According to r2SCAN, orthorhombic La2Rh5Cu5 (Pmmm, orthorhombic) (remark: metallic, and in good metals electrons carry most of the heat) has a B/G ratio of 2.53, a longitudinal wave velocity of 4.95 km/s, a shear sound velocity of 2.52 km/s, a Debye sound velocity vD of 2.82 km/s, a Debye temperature (ΘD) of 332 K and a minimum lattice contribution to the thermal conductivity of 0.87 W/(m·K).

According to r2SCAN, hexagonal BaPt3Au2 (P6/mmm, hexagonal) (remark: metallic, and in good metals electrons carry most of the heat) has a B/G ratio of 2.54, a longitudinal wave velocity of 3.72 km/s, a shear sound velocity of 1.89 km/s, a Debye sound velocity vD of 2.12 km/s, a Debye temperature (ΘD) of 231 K and a minimum lattice contribution to the thermal conductivity of 0.56 W/(m·K).

According to r2SCAN, monoclinic Hf2CoSb (P2_1/m, monoclinic) (remark: metallic, and in good metals electrons carry most of the heat) has a B/G ratio of 1.82, a longitudinal wave velocity of 4.32 km/s, a shear sound velocity of 2.43 km/s, a Debye sound velocity vD of 2.71 km/s, a Debye temperature (ΘD) of 300 K and a minimum lattice contribution to the thermal conductivity of 0.71 W/(m·K).

According to r2SCAN+rVV10, triclinic C5H8NO8PSr2 (P-1, triclinic) has a B/G ratio of 1.61, a longitudinal wave velocity of 4.56 km/s, a shear sound velocity of 2.66 km/s, a Debye sound velocity vD of 2.95 km/s, a Debye temperature (ΘD) of 399 K and a minimum lattice contribution to the thermal conductivity of 1.1 W/(m·K).

According to r2SCAN, cubic perovskite CsYbF3 has a B/G ratio of 1.98, a longitudinal wave velocity of 3.83 km/s, a shear sound velocity of 2.10 km/s, a Debye sound velocity vD of 2.34 km/s, a Debye temperature (ΘD) of 260 K and a minimum lattice contribution to the thermal conductivity of 0.62 W/(m·K).

According to r2SCAN, orthorhombic yttrium fluoride (Pnma, orthorhombic) has a B/G ratio of 2.21, a longitudinal wave velocity of 6.23 km/s, a shear sound velocity of 3.31 km/s, a Debye sound velocity vD of 3.70 km/s, a Debye temperature (ΘD) of 482 K and a minimum lattice contribution to the thermal conductivity of 1.4 W/(m·K).

At the r2SCAN level, tetragonal Sc2Ni6C (P4/mmm, tetragonal) (remark: metallic, and in good metals electrons carry most of the heat) shows a B/G ratio of 3.43, a longitudinal wave velocity of 5.84 km/s, a shear sound velocity of 2.68 km/s, a Debye sound velocity vD of 3.02 km/s, a Debye temperature (ΘD) of 395 K and a minimum lattice contribution to the thermal conductivity of 1.2 W/(m·K).

At the r2SCAN level, Ca2Ni5B4 (C2/m) (remark: metallic, and in good metals electrons carry most of the heat) shows a B/G ratio of 1.96, a longitudinal wave velocity of 6.65 km/s, a shear sound velocity of 3.66 km/s, a Debye sound velocity vD of 4.08 km/s, a Debye temperature (ΘD) of 532 K and a minimum lattice contribution to the thermal conductivity of 1.5 W/(m·K).